Calculated properties

* Al4Ga6As5P3Sb2 [C2]: r²SCAN volume 23.2 Å³ per atom